Simulation summary

## molybdenum (Mo) (Im-3m, cubic), cleavage fracture on a (100) plane decorated with Mg_Mo substitutional defects, 2.52 Mg per nm² or 1 per 4 primitive cells of the plane, neutral cell, cut between atomic planes 1.58 Å apart, with Mg in the crystal before cleaving
DFT-r2SCAN results
remark: r2SCAN probably overstates the clean faces' magnetism
q_Bader(Mg): 1.51 e
closest Mg-Mo contact: 2.773 Å
dilation normal to the plane of the sheet: 0.02 Å